compound	space group	functional	remark	result
rubidium lithium vanadium sulfide (Rb₂LiVS₄)	No. 70	r²SCAN+rVV10	-	decomposition energy for release of solid S 0.66 eV per S atom; mass of sulfur liberated in step 1 relative to initial sample mass 3.6 %
Ba2Lu2S5	Cmcm	r²SCAN+rVV10	the crystal is unstable	decomposition energy for release of solid S 3.05 eV per S atom
barium lutetium sulfide (BaLu₂S₄)	No. 63	r²SCAN+rVV10	the crystal is unstable	decomposition energy for release of solid S 3.58 eV per S atom
potassium titanium sulfide (K₂TiS₃)	No. 63	r²SCAN+rVV10	-	decomposition energy for release of solid S 1.60 eV per S atom; mass of sulfur liberated in step 1 relative to initial sample mass 5.6 %
Cs2TiS3	Cmcm	r²SCAN+rVV10	-	decomposition energy for release of solid S 2.26 eV per S atom; mass of sulfur liberated in step 1 relative to initial sample mass 3.9 %
zirconium tin sulfide (ZrSnS₃)	No. 62	r²SCAN+rVV10	-	decomposition energy for release of solid S 1.12 eV per S atom; mass of sulfur liberated in step 1 relative to initial sample mass 10.5 %
Yb2GeS4	P21/m	r²SCAN	the crystal is unstable	decomposition energy for release of solid S 0.02 eV per S atom
sodium magnesium scandium sulfide (Na₂MgSc₂S₅)	No. 160	r²SCAN+rVV10	the crystal is unstable	decomposition energy for release of solid S 3.08 eV per S atom
GeNb₃S₆	No. 193	r²SCAN	-	decomposition energy for release of solid S 0.76 eV per S atom; mass of sulfur liberated in step 1 relative to initial sample mass 5.9 %
lutetium actinium sulfide (LuAcS₃)	No. 63	r²SCAN	the crystal is unstable	decomposition energy for release of solid S 3.51 eV per S atom
barium tin sulfide (BaSnS₂)	No. 9	r²SCAN+rVV10	the crystal is unstable	decomposition energy for release of solid S 1.16 eV per S atom
rubidium cadmium gold sulfide (RbCdAuS₂)	No. 54	r²SCAN+rVV10	the crystal is unstable	decomposition energy for release of solid S 0.57 eV per S atom